DFT results

Crystal, Space group, Theory, Atomic volume [Å³/atom]
MoWO₄, P2₁/c, PBE, 11.2